PBEsol ΔSCF on r2SCAN+rVV10 geometries run on pristine wurtzite ZnO(10-10), C atom (in C2H6N; bonded to 3 H and N; one of 2 alike) of the adsorbed product of the step ZrCp(NMe2)3 → Zr(C5H5)(NMe2)2* + NMe2*, surface concentration Γ = 0.75 nm⁻² (remark: its lab check passed, but had no case like this; the product may have lower forms) finished: C 1s BE (vs. E_vac of the adsorbate-free surface, one-point calibration to experiment) = 290.10 eV
r2SCAN ΔSCF on r2SCAN+rVV10 geometries run on a-HfO2 with OH coverage of 6.7 nm⁻², C atom (in C12H33HfN4; bonded to 3 H and N; one of 4 alike) of reacted Hf(NEtMe)4 (turned into C12H33HfN4 (with H from the slab, on O)), surface concentration Γ = 0.42 nm⁻² (remark: not checked against measurements; one small patch, and a learned potential made the glass; other products may be lower) finished: C 1s CLS referenced to C bonded to 3 H and N in free Hf(NMeEt)4, average of 4 like atoms = -1.19 eV, initial-state C 1s binding energy shift vs. C bonded to 3 H and N in gas-phase Hf(NEtMe)4, mean of 4 such atoms = -0.34 eV, final-state part of the C 1s binding-energy shift vs. the mean of 4 C atoms bonded to 3 H and N in gas-phase Hf(NEtMe)4 = -0.85 eV
r2SCAN meta-GGA run on interstitial O near the interface of amorphous HfO2 on amorphous InGaZn4O7, 0.1 Å into the amorphous InGaZn4O7 from interface 2, bonded to 2 O at charge +2, bonded to 1 Ga + 1 Hf + 1 Zn at charge -2 (remark: one site in one model; one charge is only metastable; the glass itself may hold the carrier; the same calculation in HSE06 missed its lab check) finished: +2/+1 CTL referenced to the VBM of amorphous InGaZn4O7 = -0.56 eV
CCSD(T)//ωB97X-D3(BJ) run on e + Nb(SiH3)Cl4 → SiH3 + NbCl4+ + 2e (dissociative ionization, gas phase) (remark: not checked against measurements) finished: thermochemical onset at 0 K = 9.20 eV
HSE06 hybrid DFT run on 3C-SiC (space group F-43m, cubic), substitutional Ni impurity at the Si site (Ni_Si), 3C polytype, charge 0, spin 1, about Cs symmetry, nucleus: Si with 4 C at 1.88 to 1.90 Å, 3.1 Å from the atom with the most spin, mean of 2 alike finished: Voronoi atomic spin population ρ = 0.007 electrons, s-orbital spin population in the atom's PAW sphere = 0.002 electrons, site-projected net spin of p character (PAW sphere) = 0.004 electrons, d contribution to the site's PAW-sphere spin magnetisation = -0.001 electrons
HSE06 on r2SCAN geometries run on cubic Ge (space group Fd-3m, cubic), Zn substituting for Ge at an undissociated screw dislocation, Burgers vector 1/2⟨110⟩, line along ⟨110⟩, core structure: glide set, reconstructed with a double period, one defect per 16.1 Å of line (remark: not checked against measurements; an electronic state is unsure) finished: ground-state charge of the core-segregated defect, Fermi level 48% of the gap above the valence band edge = -2 e, thermodynamically stable defect charge state in bulk, EF at 48% of the band gap above the VBM = -2 e, ε(0/-1) − E_VBM,bulk at the core = 0.22 eV, ε(-1/-2) − E_VBM,bulk at the core = 0.30 eV
r2SCAN+rVV10 run on hydroxylated α-Al2O3(0001), with 15.3 bridging OH per nm², reaction O-H* + Si(OMe)4 → O-Si(OMe)3* + MeOH (first ligand exchange), 1.37 nm² cell finished: calculated E_gap (thin slab, incl. surface states, before reaction) = 4.96 eV, calculated thin-slab band gap including surface states after the reaction and removal of any gaseous product = 4.91 eV
DD-r2SCAN run on GaP, Si–Si defect pair (Si_Ga–Si_Ga), most stable geometry for each charge state (remark: not checked against measurements) finished: relaxation volume ΔV_rel of the 0 charge state = -5.1 Å^3, min. slope of formation energy vs. (001) biaxial tensile strain across orientational variants of the defect, charge 0 = 12 meV/%, maximum dE_f/dε over defect orientations for biaxial tensile strain in the (001) plane, charge state 0 = 75 meV/%, minimum ∂E_form/∂ε over orientations, uniaxial tension along [110] with lateral relaxation, charge state 0 = -19 meV/%, strain derivative of the defect formation energy for uniaxial stress along [110] (tensile strain positive), charge state 0, maximum over defect orientations = 40 meV/%
PBEsol on HSE06 geometries run on amorphous Al2O3 on β-Ga2O3(-201), interstitial H (charge +1; 4.0 Å into the β-Ga2O3 from the interface; nearest its centre are H at 0.0 Å, O at 1.0 Å and O at 2.3 Å) in a stack (remark: atoms' shifts narrowly missed their lab check; one small model of the interface; the glass has partly ordered) finished: initial-state O 1s binding energy shift due to the defect, for a single atom 1.0 Å from the defect centre = 1.91 eV, initial-state O 1s binding energy shift due to the defect, for a single atom 2.3 Å from the defect centre = 0.41 eV, initial-state Ga 2p binding energy shift due to the defect, for a single atom 2.4 Å from the defect centre = 0.66 eV, initial-state O 1s binding energy shift due to the defect, for a single atom 2.4 Å from the defect centre = 0.36 eV, defect-induced Ga 2p XPS binding energy shift in the initial-state approximation for the one atom of the lower-valued of 2 types located 2.6 Å from the center of the defect = 0.35 eV, defect-induced Ga 2p core-level binding energy shift (initial-state approximation, single atom at 2.6 Å from the defect centre, higher-valued of 2 groups there) = 0.65 eV
r2SCAN+rVV10 run on a single W adatom on monolayer h-BN under 3% of biaxial tension (remark: functionals disagree on its spin) finished: adatom–N bond length (shortest) at the most stable site = 2.60 angstrom, Δz from the clean surface's topmost atom, at the most stable binding site = 2.60 angstrom, Bader charge at the most stable site = 0.11 e, abs(ms) of the adatom from Hirshfeld partitioning, lowest-energy adsorption site = 5.48 Bohr magnetons
harmonic transition-state theory on rev-vdW-DF2 run on reaction Sc(acac)3* → Sc(acac)2* + acac* on Al/Sc-terminated Al3Sc(111) precovered with 3.4 C2H5 per nm², 2.03 nm² cell, acac: acetylacetonate (remark: this method missed its lab check on clean surfaces' barriers; the layer rearranges into a higher form than its reference, and a lower one may exist; DFT didn't follow the whole path; may be too fast, as any rise to the separated fragments isn't counted) finished: base-10 logarithm of the forward reaction rate constant in s⁻¹ at 200 °C = 4.3, base-10 logarithm of the forward reaction rate constant in s⁻¹ at 300 °C = 5.9, base-10 logarithm of the forward reaction rate constant in s⁻¹ at 400 °C = 7.0
TASK on r2SCAN geometries run on hafnium-doped In2O3 (Ia-3) containing 4.8×10²⁰ cm⁻³ of substitutional Hf_In (1.56% of that sublattice), neutral dopants periodically arranged on sites of symmetry 2 with 6-fold oxygen coordination, undoped lattice constants from r2SCAN, SOC omitted (remark: the same calculation in HSE06 missed its lab check; another form is close in energy, and other methods may prefer it) finished: calculated Δ(EC − EV) of the pristine host with the same density n of jellium-compensated electrons = -0.025 eV, upward shift of the absorption onset energy (pristine host, same electron density, uniform neutralising background) = 0.746 eV, optical effective mass of the undoped host with the same number of electrons added in a jellium background = 0.344 m_0, unscreened plasma energy Ep of the undoped host with an equal conduction-electron density on a uniform positive background = 1.38 eV